DFT results

At the PBEsol0 level, a freestanding sheet of dibismuth tritelluride in No. 166 (thickness of 3 layers) shows a calculated direct band gap of 1.274 eV. In the lab, bulk Bi2Te3 (R-3m) shows a smallest direct gap of 0.18 eV.

According to DFT (PBE), Cd$_2$ZnS$_3$ in No. 119 has a cell volume per atom of 24 Å3/atom.